Simulation summary

crystal & symmetry & case & theory & remark & result \\
\hline
Ni3O4 & Cmmm, No. 65 & - & a learned potential, on slabs that it relaxed and DFT didn't & - & mean surface energy of the equilibrium shape, from slabs that a learned potential relaxed and DFT didn't 1.41 J/m²; share of the equilibrium shape on its main form of face, from slabs that a learned potential relaxed and DFT didn't 39 %; flatness of the equilibrium shape, from slabs that a learned potential relaxed and DFT didn't 1; elongation of the equilibrium shape, from slabs that a learned potential relaxed and DFT didn't 1.08; sphericity of the equilibrium shape, from slabs that a learned potential relaxed and DFT didn't 0.91 \\
weberite-type TaLa3O7 & Cmcm, No. 63 & Na at an interstitial site (Na_i) & the study of a defect (r2SCAN, against HSE06's band edges, with one trapped carrier's self-interaction removed) & - & defect's formation energy in mid-gap, under the growth that favours it -1.06 eV; interstitial's formation energy in mid-gap, from its element -1.17 eV \\
AlAsS3 & C2/m, No. 12 & - & DFT-HSE06 & - & theoretical band gap 1.88 eV \\
TiCaO3 & R-3, No. 148 & (01-12) surface & r2SCAN+rVV10 & - & surface energy 1.12 J/m2 \\
GaZn2CuTe4 & I-42m, No. 121 & - & the study of doping limits (r2SCAN, against HSE06's band edges) & - & n-type doping limit below the conduction-band bottom 0.82 eV; p-type doping limit above the valence-band top 0.08 eV \\
Rh6LaSb4 & P-6m2, No. 187 & (30-31) surface & DFT-r2SCAN & - & surface energy 1.19 J/m2 \\
Ga8O18B4 & Cm, No. 8 & - & DFT-r2SCAN & - & volume 11.3 Å³/atom \\
V2TiO4 & Cmmm, No. 65 & - & r2SCAN+U & - & volume 11.1 Å³/atom \\
thortveitite-type Cd2As2O7 & C2/m, No. 12 & - & DFT-HSE06 & or more & least vertical distance from the electrons' band to the next, near its edge, in HSE06 3 eV \\
Ru2Mg3La3 & P4/mmm, No. 123 & (001) surface & DFT-r2SCAN & on the La side of (001), with the saddle 0.40 eV below the gas & barrier to splitting gaseous H2O in r2SCAN 0.00 eV \\
In4YCa3 & P4/mmm, No. 123 & (103) surface & DFT-r2SCAN & - & work function 3.36 eV \\
Ti4Sr3BaO12 & I4mm, No. 107 & - & DFT-r2SCAN & - & density 5.34 g/cm³; energy above competing phases 5 meV/atom; cohesive energy 6.45 eV/atom \\
rock-salt MgS & Fm-3m & - & GW (G0W0 from r2SCAN) & - & theoretical band gap 4.78 eV \\
Ti4CaSr3O12 & C2, No. 5 & - & DFT-HSE06 & - & theoretical band gap 3.62 eV \\
Ga2Ca3O6 & I4/mmm, No. 139 & - & DFT-HSE06 & - & theoretical least direct gap 4.17 eV \\
Al4CdAs4S & R3m, No. 160 & - & r2SCAN+rVV10 & - & net magnetic moment 0.00 μB/atom \\